{"compound": "Fe4CoNiPt2", "space_group": "Pmmm", "system": "2 + 2 superlattice", "method": "DFT-PBEsol", "mean distance from Ni to its 12 nearest neighbours [Å]": 2.552}